DFT results

According to DFT-r2SCAN, a neutral v_Sc center in ScAgTe2 (R3m) (28-site supercell) has a mean outward shift of the defect site's first shell of neighbours of -0.028 Å and a largest shift of a host atom of 0.135 Å.